We ran hybrid DFT (HSE06) on RuPdGa$_2$(110) surface (space group Fm$\bar{3}$m, #225) (thickness t = 10.7 Å) and found that its calculated band gap is 0.00 eV. When LiVTiSe$_4$(010) surface (space group Cm, #8) (thickness t = 6.9 Å) is calculated with DFT (r2SCAN), the largest spin moment on one atom is 2.005 μB. We ran r²SCAN+D3(BJ)+SOC on Nb$_2$Ru$_3$Al(110) surface (space group P4/mmm, #123) (thickness t = 6.6 Å) (remark: doubtful) and found that its density of states within about 0.2 eV of the Fermi level is 0.630 states/eV per atom. When LiAuH$_2$(11$\bar{2}$0) surface (space group R$\bar{3}$m, #166) (thickness t = 14.1 Å) is calculated with PET-OMAD-S (machine-learned potential), the surface energy is 0.41 J/m². We ran DFT-PBEsol on Pt substituting for Ge in Hf3Ge2 (space group P4/mbm) (1 in 12) and found that its substitution energy is 0.23 eV. We ran HSE06+D3 on a sheet of Li2PdBr6 (space group P-31m) (4 layers) and found that its calculated smallest direct gap is 2.246 eV. When Ti substituting for Ir in D019 WIr3 (space group P63/mmc) (1 in 18) is calculated with DFT (r2SCAN), the density of states within about 0.4 eV of the Fermi level is 0.612 states/eV per atom. When As substituting for Se (next to 1 Cd and 3 Hg) in Cd2HgSSe2 (space group P3m1) (1 in 8) is calculated with DFT (r2SCAN), the substitution energy is 1.41 eV. When ScFeO$_3$ (space group Pnma, #62) is calculated with hybrid DFT (HSE06) (remark: doubtful: it includes the strain energy of another functional's geometry), the formation energy is -2.66 eV per atom. We ran HSEsol on a Sn$_{Ga}$ center in PdNiCuGa (space group I$\bar{4}$m2, #119) (1-in-8 replacement) and found that its density of states within about 0.4 eV of the Fermi level is 0.224 states/eV per atom. We ran DFT (r2SCAN) on a neutral V$_{As}$ center (site 1 of 2) in YScAs$_2$O$_8$ (space group I$\bar{4}$m2, #119) (simulation box of 36 atoms) and found that its net spin moment of the cell is 5 μB and its largest spin moment on one atom is 1.101 μB. When Ca4Ta4SO13 (space group Pmma) (far pair) is calculated with DFT (r2SCAN), the interaction energy of the pair (negative for attraction) is 0.414 eV.